Within r²SCAN, Ba$_{2}$InGa$_{7}$ intermetallic (P$\bar{4}$m2, #115) is found to have a ρλ figure of merit along the worst transport axis of 48.7 ×10⁻¹⁶ Ω m².

Within r2SCAN+U, Li$_{2}$FeRh$_{3}$O$_{8}$ (lithium iron rhodium oxide) (R$\bar{3}$m, #166) is found to have a real permittivity ε′ at 633 nm of 6.3 and an absorptive part ε$_{2}$ of the complex permittivity for 633 nm light of 0.50.

Within r²SCAN, SrAgPuS$_{3}$ (strontium silver plutonium sulfide) (Cmcm, #63) is found to have an electron density-of-states effective mass of 11 mₑ, a conduction-band effective DOS at 300 K of 8.7e+20 per cm³, an energy difference from the first conduction band to the next with the same spin of 0.00 eV, an energy separation to the opposite-spin conduction band minimum of 1.04 eV, a hole effective mass of 0.91 mₑ and an effective hole mass for density of states calculations of 0.76 mₑ.

Ag$_{2}$Au$_{3}$Sn$_{2}$ intermetallic (C2/m, #12) was studied in r²SCAN, where its R(450 nm) equals 70 %, its R(550 nm) equals 70 %, its R(633 nm) equals 70 % and its R(650 nm) equals 70 %.

La2Pd3Al (P63/mmc) was studied in r²SCAN, where its Bader volume averaged over La sites equals 21.3 Å3, its Bader volume averaged over Pd sites equals 22.1 Å3 and its Bader volume averaged over Al sites equals 12.4 Å3.

NaCrGeSe$_{3}$ (P2$_{1}$/m, #11) was studied in r2SCAN+rVV10 shifted to the HSE06 gap, where its principal refractive index at 589 nm (32° from a) equals 3.06, its refractive index (589 nm, 21° from c) equals 3.73 and its index of refraction along b at a wavelength of 589 nm equals 3.97.

Within HSE, Y$_{2}$TiVO$_{6}$ (yttrium titanium vanadium oxide) (P2$_{1}$/c, #14) is found to have a largest unsigned sphere-projected magnetic moment among vanadium sites of 2.12 μB.

LiCu2Sn (P63/mmc) was studied in r²SCAN, where its elastic modulus c$_{11}$ equals 134 GPa, its elastic modulus c$_{12}$ equals 48.4 GPa, its elastic modulus c$_{13}$ equals 42.6 GPa, its elastic modulus c$_{33}$ equals 268 GPa and its elastic modulus c$_{44}$ equals 43.9 GPa.

Within r²SCAN, Tb4Zn5Ge6 (Cmc21) (remark: 4f levels left out) is found to have a calculated band gap E$_{g}$ of 0.0 eV.

Within r2SCAN+rVV10, Ba$_{2}$SrYSe$_{4}$ (barium strontium yttrium selenide) (P2/m, #10) is found to have a Ba 5d partial density of states at the Fermi level per eV per Ba atom of 0.46, a Sr 4d partial density of states at the Fermi level per eV per Sr atom of 0.21, an Y 4d partial density of states at the Fermi level per eV per Y atom of 0.70 and a Se 4p partial density of states at the Fermi level per eV per Se atom of 0.034.

Pb$_{2}$Cu$_{2}$Cl$_{7}$ (lead copper chloride) (C2/m, #12) was studied in r2SCAN+rVV10, where its d$_{NN}$(Cu–Cl) equals 2.25 Å and its d$_{NN}$(Pb–Cl) equals 2.85 Å.

LaIr2Al9 (I41/amd) was studied in r²SCAN, where its elastic modulus c$_{11}$ equals 224 GPa, its elastic modulus c$_{12}$ equals 76.2 GPa, its elastic modulus c$_{13}$ equals 82.7 GPa, its elastic modulus c$_{33}$ equals 176 GPa, its elastic modulus c$_{44}$ equals 53.8 GPa and its elastic modulus c$_{66}$ equals 78.4 GPa.

Within r²SCAN, Rh$_{6}$PdPt intermetallic (C2/m, #12) is found to have a width of the energy range where the principal components of Re ε differ in sign of 0.00 eV and an interband ε$_{2}$ averaged over 800–2500 nm of 79.

Within r²SCAN, Zr6PdPt (I4/mmm) is found to have an atomic volume of 21 Å^3/atom.

Within r²SCAN, TiNbC (titanium niobium carbide) (P3m1, #156) is found to have a free-carrier plasma frequency of 3.07 eV, an RMS Fermi velocity of 3.00 ×10⁵ m/s, a ρλ of 16.6 ×10⁻¹⁶ Ω m², an ω$_{p}$,min of 3.02 eV, a largest principal value of ω$_{p}$ of 3.09 eV and a ρλ product along the best axis of 16.0 ×10⁻¹⁶ Ω m².

Within r2SCAN with spin–orbit coupling, Ra$_{3}$ZnGe$_{2}$O$_{8}$ (P$\bar{3}$m1, #164) is found to have a magnitude of the valence-band spin splitting of 0.00 meV, a VB spin-splitting coefficient α of 0.00 eV Å, a conduction-electron spin splitting of 0.00 meV and a conduction-band spin-splitting coefficient α of 0.00 eV Å.

Within r²SCAN, Sc$_{4}$GaAl$_{3}$ intermetallic (R$\bar{3}$m, #166) is found to have a Bader volume averaged over Sc sites of 12.5 Å3, a Bader volume averaged over Ga sites of 25.8 Å3 and a Bader volume averaged over Al sites of 25.4 Å3.

Within r²SCAN, CaNi$_{4}$Al$_{8}$ intermetallic (I4/mmm, #139) is found to have a d$_{NN}$(Ni–Al) of 2.49 Å and a d$_{NN}$(Ca–Al) of 2.94 Å.

Ag$_{2}$ZrSn intermetallic (P4/mmm, #123) was studied in r²SCAN, where its interband ε$_{2}$ averaged over 800–2500 nm equals 23.

Within r²SCAN, Fr$_{3}$Mn$_{2}$O$_{8}$ (francium manganese oxide) (R$\bar{3}$m, #166) is found to have an average spin moment per Mn atom including induced moments of 0.50 μB.

CoAsS (P2$_{1}$3, #198) was studied in r²SCAN, where its absolute value of eQV_zz/h at the arsenic nucleus equals 193 MHz, its frequency of the uppermost As NQR line equals 96.6 MHz, its EFG V$_{zz}$ (S) equals 6.61 ×10²¹ V/m², its EFG asymmetry (S) equals 0.00, its absolute value of eQV_zz/h at the sulfur nucleus equals 11.1 MHz and its frequency of the uppermost S NQR line equals 5.55 MHz.

Within r²SCAN, gamma-CuMoO4 (P-1) is found to have a calculated band gap E$_{g}$ of 1.2 eV.

TmK3F6 (P21/c, monoclinic) was studied in r²SCAN, where its m$_{e}$* at 2° from the ab-plane normal equals 0.57 mₑ, its electron m* at 2° relative to the a axis equals 0.58 mₑ and its electron effective mass along b equals 0.59 mₑ.

Within r²SCAN, BaCe(PO$_{4}$)$_{2}$ (C2/c, #15) is found to have an energy above the convex hull of 0.0 meV/atom, an E$_{coh}$ per atom of 6.03 eV atom⁻¹ and a D$_{calc}$ of 4.90 g/cm3.